{"compound": "monoclinic La4Si2PO8Cl", "space_group": "P2_1/m", "system": "gap: HSE06", "method": "the Bethe-Salpeter equation (on r2SCAN's bands)", "S_1 exciton binding energy (BSE) [eV]": 0.674, "E(first non-dark singlet) − E(S_1) [meV]": 0.000, "energy of the lowest singlet exciton relative to the lowest triplet [meV]": 102.9}
{"compound": "triclinic Bi5As11O23", "space_group": "P1", "method": "the Bethe-Salpeter equation (on r2SCAN's bands)", "S_1 exciton binding energy (BSE) [eV]": 0.757, "first bright exciton energy above S_1 [meV]": 235, "E(first non-dark singlet) − E(S_1) [meV]": 0.000, "energy of the lowest singlet exciton relative to the lowest triplet [meV]": 591.8}
{"compound": "HfSiO4", "space_group": "I41/amd", "system": "gap: G0W0", "method": "the Bethe-Salpeter equation (on r2SCAN's bands)", "S_1 exciton binding energy (BSE) [eV]": 1.205, "E(first non-dark singlet) − E(S_1) [meV]": 0.000, "energy of the lowest singlet exciton relative to the lowest triplet [meV]": 124.9}
{"compound": "AgVOF4", "space_group": "P21/c", "system": "gap: HSE06", "method": "the Bethe-Salpeter equation (on r2SCAN's bands)", "S_1 exciton binding energy (BSE) [eV]": 1.273, "E(first non-dark singlet) − E(S_1) [meV]": 0.000, "energy of the lowest singlet exciton relative to the lowest triplet [meV]": 72.8}